Simulation summary

Calculations on the (010) NiYMg₂ surface (#63) (9.9 Å film) with r2SCAN yield a mean density of states in a window of roughly ±0.2 eV centred on EF of 0.594 states/eV per atom.
With PBEsol, we obtain for SnCdGeO₅ (#15) a calculated widest gap in the density of states around EF of 1.653 eV and a calculated HOMO-LUMO gap of 1.653 eV.